First-principles data

formula & system & functional & remark & initial-state part of the W 4f7/2 shift (relative to W bonded to 6 F in gaseous WF6) [eV] \\
\hline
fluorinated monoclinic HfO₂(1̄11) surface (18.3 F/nm²) & W atom (bonded to 6 F) of intact adsorbed WF6, coverage 0.76 per nm² & r²SCAN ΔSCF on r²SCAN+rVV10 geometries & not checked against measurements; the surface is metastable, as it has a lower form; a bond of the surface opens; less sure for a transition metal in a compound & 1.05 \\